At the r2SCAN meta-GGA level, Nb substituting for Ti (12-fold site) in Ti6Ga2C (space group P4/mmm) (1 in 24) shows a density of states within about 0.4 eV of the Fermi level of 0.922 states/eV per atom.

At the r²SCAN+D3(BJ)-ATM level, the neutral carbon interstitial in Ca6Zn5Sn (space group Immm) (24-atom simulation cell) shows a density of states within about 0.4 eV of the Fermi level of 0.458 states/eV per atom.

At the r2SCAN meta-GGA level, a neutral aluminum self-interstitial in MnCo2Al4 (space group R-3m) (42-atom simulation cell) shows a density of states within about 0.4 eV of the Fermi level of 0.342 states/eV per atom, a net spin moment of the cell of 0.000 μB and a largest spin moment on one atom of 3.198 μB.

At the vdW-DF-cx level, MnCo4In (space group F-43m) shows a density of states within about 0.4 eV of the Fermi level of 1.204 states/eV per atom, a spin polarisation near the Fermi level of -55.06 % and a largest spin moment on one atom of 3.374 μB.

According to rev-vdW-DF2, Pd9Te16N2 (space group P1) (middle pair) has a density of states within about 0.4 eV of the Fermi level of 0.470 states/eV per atom.

At the r2SCAN meta-GGA level, Nb2VCN2 (space group Pm) shows a density of states within about 0.4 eV of the Fermi level of 0.486 states/eV per atom.

According to mBEEF, Nb2VMo (space group F-43m) has a density of states within about 0.4 eV of the Fermi level of 1.155 states/eV per atom.

At the HSE06 hybrid DFT level, gallium substituting for palladium in PdSe2 (space group Pa-3) (substituted fraction x = 1/8) shows a density of states within about 0.4 eV of the Fermi level of 0.445 states/eV per atom.

According to r²SCAN+D3(BJ), bismuth substituting for tellurium (site 5 of 5) in Zr4SnSe5Te5 (space group P3m1) (substituted fraction x = 1/15) has a density of states within about 0.4 eV of the Fermi level of 0.263 states/eV per atom.

According to DFT (PBEsol), Mo2P (space group I4/mcm) has a density of states within about 0.4 eV of the Fermi level of 0.718 states/eV per atom.

According to DFT (PBEsol), La3BiSe2 (space group P-3m1) has a density of states within about 0.4 eV of the Fermi level of 0.512 states/eV per atom.

According to r²SCAN+D3(BJ)-ATM, a neutral tellurium-on-gallium antisite in ordered In0.6Ga0.4Te (space group C2/m) (30-atom simulation cell) has a density of states within about 0.4 eV of the Fermi level of 0.399 states/eV per atom.

At the DFT (PBEsol) level, Ti4TaCo3 (space group P4/mmm) shows a density of states within about 0.4 eV of the Fermi level of 1.088 states/eV per atom.

At the HSE06 hybrid DFT level, Y substituting for Sc in ScIrCoIn (space group F-43m) (1 in 8) shows a density of states within about 0.4 eV of the Fermi level of 0.225 states/eV per atom.

According to DFT (PBEsol), a neutral V-on-Al antisite in ZnVAlO4 (space group Imma) (28-atom cell) has a density of states within about 0.4 eV of the Fermi level of 0.351 states/eV per atom, a spin polarisation near the Fermi level of 92.27 %, a net spin moment of the cell of 10 μB and a largest spin moment on one atom of 1.568 μB.

At the DFT (PBEsol) level, Ta substituting for Nb (3-fold site) in Nb2CuCS2 (space group P3m1) (1 in 8) shows a density of states within about 0.4 eV of the Fermi level of 0.279 states/eV per atom.

At the r²SCAN+SOC level, ordered TaW4.5Mo0.5 (space group I4/mmm) shows a density of states within about 0.4 eV of the Fermi level of 0.359 states/eV per atom.

At the HISS level, a neutral germanium-on-arsenic antisite in BaPd2GeAs (space group I4/mmm) (30-atom simulation cell) shows a density of states within about 0.4 eV of the Fermi level of 0.310 states/eV per atom.

At the SCAN level, a neutral palladium-on-bismuth antisite in Pd5Ag2Bi (space group C2/m) (32-atom simulation cell) shows a density of states within about 0.4 eV of the Fermi level of 0.674 states/eV per atom.

According to r²SCAN+D3(BJ)-ATM, a neutral indium vacancy (next to 10 Ag and 2 Sb) in Ag10In3SnSb2 (space group Pm) (32-atom simulation cell) has a density of states within about 0.4 eV of the Fermi level of 0.311 states/eV per atom.

At the r²SCAN+rVV10 level, platinum substituting for palladium (10-fold site) in ScPd7P2 (space group I4/mmm) (substituted fraction x = 1/35) shows a density of states within about 0.4 eV of the Fermi level of 0.350 states/eV per atom.

At the HSE06 hybrid DFT level, hydrogen substituting for nitrogen in rock salt MnN (space group Fm-3m) (substituted fraction x = 1/16) (remark: not the ground state) shows a density of states within about 0.4 eV of the Fermi level of 0.198 states/eV per atom, a spin polarisation near the Fermi level of 82.65 %, a net spin moment of the cell of 65.94 μB and a largest spin moment on one atom of 4.137 μB.

At the r2SCAN meta-GGA level, Co5Ni2Ge4 (space group P3m1) shows a density of states within about 0.4 eV of the Fermi level of 0.614 states/eV per atom, a spin polarisation near the Fermi level of -32.27 % and a largest spin moment on one atom of 1.985 μB.

At the HISS level, indium substituting for aluminum in Mg4Pt5Al (space group P4/mmm) (substituted fraction x = 1/4) shows a density of states within about 0.4 eV of the Fermi level of 0.193 states/eV per atom.

At the DFT (PBEsol) level, In substituting for Ag (11-fold site) in YAg6Al4 (space group P-6m2) (1 in 18) (remark: doubtful) shows a density of states within about 0.4 eV of the Fermi level of 0.272 states/eV per atom.

According to DFT (PBEsol), a neutral Al-on-Mo antisite (site 1 of 3) in Mo4AgCuAl10 (space group Pmmm) (32-atom cell) has a density of states within about 0.4 eV of the Fermi level of 0.304 states/eV per atom.

At the r2SCAN meta-GGA level, ordered Zr0.25Ti0.75FeH (space group Fmm2) (remark: doubtful: the cells may be in different spin or electronic states, so their differences needn't come from the stated change) shows a density of states within about 0.4 eV of the Fermi level of 0.559 states/eV per atom, a shear modulus (Hill average) of 83.29 GPa, a Young's modulus (Hill average) of 217.6 GPa and an energy of mixing from TiFeH and ZrFeH in the Pmma structure of 54.67 meV/atom.

At the HSE06 hybrid DFT level, nickel substituting for hafnium in HfSi2 (space group C2/c) (substituted fraction x = 1/10) shows a density of states within about 0.4 eV of the Fermi level of 0.192 states/eV per atom.

At the BEEF-vdW level, a neutral tin vacancy (10-fold site) in AgSn5 (space group Fmmm) (24-atom simulation cell) shows a density of states within about 0.4 eV of the Fermi level of 0.485 states/eV per atom.

At the DFT (PBEsol) level, a neutral oxygen self-interstitial in Cu6BiO8 (space group Fm-3m) (30-atom simulation cell) shows a density of states within about 0.4 eV of the Fermi level of 0.605 states/eV per atom.

According to TM, Rh2AgSe4 (space group I41/amd) has a density of states within about 0.4 eV of the Fermi level of 0.505 states/eV per atom.

At the HSE06 hybrid DFT level, Al substituting for Si (site 1 of 3) in Y2Ir3Si5 (space group C2/c) (1 in 20) shows a density of states within about 0.4 eV of the Fermi level of 0.296 states/eV per atom.